Computed values

The Mössbauer signal from 237Np nuclei in EuNpO4(OH)·H2O (space group P-1, No. 2) was studied in DFT (r2SCAN), where its site-averaged isomer shift δ_IS (rel. to NpAl2) equals -60 mm/s.